Simulation summary

Crystal & Symmetry & System & Theory & Unit cell dimension a [Å] & Lattice constant c [Å] & Mean dopant–neighbour distance over the 3 closest atoms [Å] & Lattice volume change on a per-atom basis [%] \\
\hline
HfTa3C3 & R3m, rhombohedral & titanium incorporated on the tantalum sublattice (site 3 of 3), 1 in 12 & r²SCAN & 3.162 & 30.68 & 2.138 & -0.182 \\